{"formula": "Si1 V1 Zr1", "sg": "P4/nmm", "xc": "r2SCAN meta-GGA", "crystal elongation from the Wulff construction": 1, "equilibrium morphology flatness": 1.06, "mean surface energy of the equilibrium morphology [J m⁻²]": 2.298, "formation energy of a 5-nanometer particle [eV per atom]": -0.514, "Wulff shape sphericity Ψ": 0.95}
{"formula": "Ag3 Ba1 Zn2(20-21) slab", "sg": "P6/mmm", "xc": "r2SCAN+rVV10", "specific surface energy [J m⁻²]": 0.93}
{"formula": "Pt3 Sc5", "sg": "P63/mcm", "xc": "r2SCAN meta-GGA", "ρ [g/cc]": 8.66, "formation energy ΔE_cp relative to the most competing phases [meV atom⁻¹]": 29, "cohesion energy [eV per atom]": 5.73, "N(E_F) [per eV per atom]": 0.91}
{"formula": "natisite-type lithium titanium silicate(001) slab", "xc": "r2SCAN meta-GGA", "specific surface energy [J m⁻²]": 0.64}
{"formula": "HgSiF6", "sg": "R-3", "case": "(01-12) surface", "xc": "r2SCAN+rVV10", "ionization energy [eV]": 9.78}
{"formula": "Al4 Ge2 Ni1 Y1", "sg": "R-3m", "xc": "DFT (PBEsol)", "net magnetization [μ_B/atom]": 0.00}
{"formula": "Ge4 Hf2 Ti3", "sg": "Pnma", "xc": "r2SCAN meta-GGA", "formation energy [eV per atom]": -0.82}
{"formula": "Dy2Au3Ga5", "sg": "Cmc21", "xc": "r2SCAN meta-GGA", "formation energy [eV per atom]": -0.65}
{"formula": "Cd3PCl3", "sg": "P-3m1", "xc": "HSE06 with spin-orbit coupling where it matters, at 300 K", "density of states effective mass of holes calculated with the HSE06 hybrid functional [m_0]": 21.70}
{"formula": "Bi1 Br1 O2 Sn1", "sg": "Cmcm", "xc": "r2SCAN+rVV10", "volume [Å^3/atom]": 19.2}
{"formula": "Al1 Gd1 Ni2", "sg": "Pmma", "xc": "r2SCAN meta-GGA", "rigidity modulus [GPa]": 47, "modulus of elasticity [GPa]": 123}
{"formula": "C1 N3 Zr4(01-18) slab", "sg": "R-3m", "case": "slab: large", "xc": "RPBE", "RPBE adsorption energy of H [eV]": -0.03, "RPBE adsorption energy of N [eV]": -0.11, "hydrogen adsorption energy minus nitrogen adsorption energy calculated with the RPBE functional [eV]": 0.08}
{"formula": "ScSbSe3", "sg": "P21/m", "xc": "r2SCAN+D4", "ρ [g/cc]": 5.06, "formation energy ΔE_cp relative to the most competing phases [meV atom⁻¹]": 26}
{"formula": "La3 O6 Sc1(21-34) slab", "sg": "R-3", "xc": "r2SCAN meta-GGA", "ionization energy [eV]": 4.30}
{"formula": "Sc4Bi2O", "sg": "I4/mmm", "xc": "r2SCAN+rVV10", "ρ [g/cc]": 6.99, "cohesion energy [eV per atom]": 4.93, "N(E_F) [per eV per atom]": 0.51}
{"formula": "HfTeSe", "sg": "P3m1", "xc": "rev-vdW-DF2", "ρ [g/cc]": 7.76, "formation energy ΔE_cp relative to the most competing phases [meV atom⁻¹]": 6, "N(E_F) [per eV per atom]": 0.20}